Q: What does PBE give for the (100) face of PtNiGe2 (space group No. 31) (3.7 Å thick)?
A: The average nearest-neighbor distance is 2.492 angstrom, the slab thickness between the outermost nuclei is 2.806 angstrom and the minimum distance between any two atoms is 2.492 angstrom.

Q: What does PBEsol give for the (010) surface of VMo3 (space group Cmmm) (8.8 Å film)?
A: The average nearest-neighbor distance is 2.598 angstrom, the slab thickness between the outermost nuclei is 6.495 angstrom and the minimum distance between any two atoms is 2.587 angstrom.

Q: What does PBEsol give for the (110) face of half-Heusler YNiBi (9.0 Å thick)?
A: The average nearest-neighbor distance is 2.650 angstrom, the slab thickness between the outermost nuclei is 7.110 angstrom and the minimum distance between any two atoms is 2.549 angstrom.

Q: What does PBE give for the (010) surface of In2GaP2As (space group Imm2) (4.2 Å film)?
A: The average nearest-neighbor distance is 2.457 angstrom, the slab thickness between the outermost nuclei is 4.665 angstrom and the minimum distance between any two atoms is 2.400 angstrom.